According to LAK on r2SCAN geometries, an In atom (neighbours O at 2.05, 2.10, 2.15, 2.17 and 2.37 Å; nearest metal Ga at 3.03 Å; 4.1 Å from the defect) at an O vacancy holding one H (charge 0; as H on metal; the missing O was bonded to 1 In, 1 Ga and 1 Zn; nearest metals Zn at 1.7 Å, In at 2.0 Å, Ga at 2.4 Å, Ga at 3.4 Å and Ga at 3.6 Å) in non-crystalline InGaZnO4 formed by cooling at 3 kelvin per picosecond (remark: a learned potential made the glass; this form is never the stable one in HSE06) has a spin-up minus spin-down s-electron count in the atomic PAW sphere of 0.001 electrons, a p contribution to the atom's net spin in its projector augmented-wave (PAW) sphere of -0.001 electrons and a d-orbital spin population in the atom's PAW sphere of 0.000 electrons.